Calculated properties

Formula & Space group & expt. & Theory & C$_{11}$ [GPa] & C$_{12}$ [GPa] & C$_{13}$ [GPa] & C$_{33}$ [GPa] & C$_{44}$ [GPa] \\
\hline
elemental thallium & P6$_3$/mmc & C11 = 41.9 GPa (hexagonal, single crystal, 298 K), C12 = 36.6 GPa (α-Tl, hcp), C13 = 29 GPa (hexagonal, single crystal, 298 K, adiabatic), C33 = 54.9 GPa (α-Tl, hcp), C44 = 7.3 GPa (hcp, 300 K) & DFT (r2SCAN) & 36.0 & 29.9 & 26.7 & 52.0 & 7.3 \\